Computed values

With DFT (r2SCAN), we obtain for AuIrSe4 [P2/m, monoclinic] a mean Bader charge (Au) of 0.15 e, a mean Bader charge (Ir) of 0.26 e and a mean Bader charge (Se) of -0.10 e.